Simulation summary

GeSb2Te4 (space group I-4m2, tetragonal); r2SCAN (remark: doubtful: it includes the strain energy of another functional's geometry); enthalpy of formation: 0.01 eV per atom [experiment: GeSb2Te4 (layered tetradymite-like, R-3m): formation enthalpy = -79.14 kJ/mol (298 K, silver-saturated, extrapolated from 455-505 K, EMF of galvanic cells)]
Mo2ZrO8, nanosheet; r2SCAN; IP: 9.20 eV
Gd2O3 (space group P-3m1, trigonal), on the lattice of La2O3; WC; net spin moment: 2.80 Bohr magnetons per atom
YbZnS2 (space group R-3m), at 4 GPa; PBE (remark: 4f levels left out); hole conductivity effective mass (directional harmonic mean): 0.539 mₑ
Sn3HfS4O4 (space group Cmmm, orthorhombic); LDA; D(E) averaged from about 0.4 eV below to about 0.4 eV above E_F: 0.153 states/eV per atom
Ga2Ru2Th (space group I4/mmm, tetragonal); AM05; D(E) averaged from about 0.2 eV below to about 0.2 eV above E_F: 0.446 states/eV per atom
Ta2ScLuO8 (space group P2, monoclinic); r2SCAN (remark: doubtful: it includes the strain energy of another functional's geometry); enthalpy of formation: -3.49 eV per atom
GeMgSeTe (space group P4/mmm, tetragonal); PET-OMAD-S (machine-learned potential); elastic stiffness coefficient c44: 24.82 GPa; Poisson's ratio from the Hill-averaged bulk and shear moduli: 0.251; isotropic aggregate V_P: 4.380 km s⁻¹; transverse acoustic velocity v_T in polycrystalline form: 2.527 km s⁻¹; Debye temperature derived from elastic moduli: 292.4 K
PbMgO2, nanosheet, -3% biaxial strain in its plane; RPBE; E_strain: 21.06 meV per atom; mean normal membrane stress (tension positive): -2.881 N/m
HfZr3S8 (space group I-42m), at 1 GPa; revPBE; CBM effective mass: 0.26 mₑ
Ga2NP (space group P3m1, trigonal), at 5 GPa; PBEsol; mean atomic volume: 14.9 Å3/atom
Li8SiGeO8 (space group Amm2, orthorhombic), +1.6% uniaxial strain along [010]; PBE+D3(BJ); calculated bandgap: 4.59 eV